DFT results

According to r2SCAN+rVV10//rev-vdW-DF2, the reaction Ru(EtCp)2* + O* → Ru(cyclo[C(CH2CH3)CCHCHCH])(EtCp)* + OH* on Ru(10-15) precovered with 5.9 O per nm² (1.69 nm² cell) (remark: the same calculation in rev-vdW-DF2 missed its lab check on clean surfaces' barriers; the layer rearranges into a higher form than its reference, and a lower one may exist; an adsorbate's ring lies on the surface, and has nearly left its metal; an adsorbed state may be short-lived; the search may have missed a lower arrangement of the layer) has a barrier height from the separately adsorbed reactants of 1.48 eV.
According to RPBE//rev-vdW-DF2, the reaction TiF4* + H* → TiF3* + HF* on Si-terminated C54-TiSi2(111) precovered with 17.6 H per nm² (1.36 nm² cell) (remark: the surface itself rearranges; the layer has a lower arrangement that the search missed; the barrier may be too high, as the path starts above the reactants' lowest state; the layer rearranges into a higher form than its reference, and a lower one may exist; the search may have missed a lower arrangement of the layer; may include a further rebuilding of the surface; a lower path, on which other bonds change too, may exist; the barrier may be too low, as DFT didn't follow the whole path) has a barrier height from the separately adsorbed reactants of 3.16 eV.
According to r2SCAN+rVV10//rev-vdW-DF2, the reaction Ir(C2H4)2(acac)* + H* → Ir(C2H4)2* + Hacac* on Ir(211) (Hacac: acetylacetone (enol), acac: acetylacetonate) (remark: the same calculation in rev-vdW-DF2 missed its lab check; DFT didn't follow the whole path) has a barrier height from the separately adsorbed reactants of 0.89 eV.
At the RPBE//rev-vdW-DF2 level, NH* + O* → OH* + N* on Pt(111) shows a barrier height from the separately adsorbed reactants of 1.51 eV.
At the rev-vdW-DF2 level, the elementary step H2* + F* ⟶ HF* + H* on F-precovered Rh(111) at 11.9 F per nm² (1.01 nm² cell) (remark: this method missed its lab check on clean surfaces' barriers) shows a barrier height from the separately adsorbed reactants of 0.24 eV.
According to optB88-vdW//rev-vdW-DF2, the reaction HfCp2Cl2* + H* → HfCpCl2* + CpH* on Hf/N-terminated HfN(100) (remark: the same calculation in rev-vdW-DF2 missed its lab check; a lower minimum lies just before the saddle; only an estimate, as no saddle converged) has a barrier height from the separately adsorbed reactants of 0.94 eV.
According to rev-vdW-DF2, the reaction Co(EtCp)2* + O* → Co(EtCp)* + cyclo[C(CH2CH3)(O)CHCHCHCH]* on Co(0001) (remark: this method missed its lab check; the program warned about an electronic state; the path may rise further; only an estimate, as no saddle converged) has a barrier height from the separately adsorbed reactants of 1.70 eV.
At the rev-vdW-DF2 level, the reaction Mo(C6H6)(CO)3* + O* → Mo(cyclo[CCHCHCHCHCH])(CO)3* + OH* on Mo(110) precovered with 9.1 O per nm² (1.75 nm² cell) (remark: this method missed its lab check on clean surfaces' barriers; the barrier may be far too high, as the path may not begin at the reactant's lowest pose) shows a barrier height from the separately adsorbed reactants of 2.88 eV.
At the RPBE//rev-vdW-DF2 level, the reaction ZrCp2Cl2* + H* → ZrCpCl2* + CpH* on Al-terminated D023-ZrAl3(110) (remark: a lower path, on which other bonds change too, may exist; only an estimate, as no saddle converged) shows a barrier height from the separately adsorbed reactants of 2.12 eV.
According to optB88-vdW//rev-vdW-DF2, the reaction Ni(iPr-amd)* + H* → Ni* + HiPr-amd* on Ni/Si-terminated NiSi(010) (axes b < a < c) (HiPr-amd: N,N'-diisopropylacetamidine, iPr-amd: N,N'-diisopropylacetamidinate) (remark: the same calculation in rev-vdW-DF2 missed its lab check) has a barrier height from the separately adsorbed reactants of 1.47 eV.
At the rev-vdW-DF2 level, the formation of HfBr3* and HBr* from HfBr4* and H* on the silicon-terminated HfSi(210) surface (indexed with b < c < a) (remark: this method missed its lab check; the saddle is only one stage's, and another may be higher; DFT didn't follow the whole path) shows a barrier height from the separately adsorbed reactants of 1.96 eV.
At the r2SCAN+rVV10//rev-vdW-DF2 level, the reaction SiH4* + I* → SiH3* + HI* on Si-terminated Mo5Si3(110) (remark: the same calculation in rev-vdW-DF2 missed its lab check; the barrier may be too low, as DFT didn't follow the whole path; a much lower path may exist) shows a barrier height from the separately adsorbed reactants of 2.55 eV.